Crystal; Symmetry; Functional; Remark; Result
SnCoMnTi; F-43m; MACE-MPA-0 (machine-learned potential); without LO-TO splitting; highest-frequency Γ mode without LO–TO splitting 235 cm⁻¹
In2Pt2CdSc; P-4m2; r2SCAN+SOC; -; volume 21.8 A^3/atom
Au2Zn4GeSi; P-6m2; MACE-MPA-0 (machine-learned potential); -; softest optical mode frequency at q = 0 (negative if unstable) -65.15 cm⁻¹
NbTa2Si2; P4/mbm; HSE06; -; DOS near E_F (about ±0.2 eV) 0.460 states/eV per atom